DFT results

4H-SiC (P63mc, no. 186), W(Si) center, 2a site, CN = 4 (C), d_avg = 1.88 Å by DFT-r2SCAN → distance from the W atom to its nearest neighbour, C (charge 0) 2.03 Å, displacement of the W atom from the lattice site (charge 0) 0.11 Å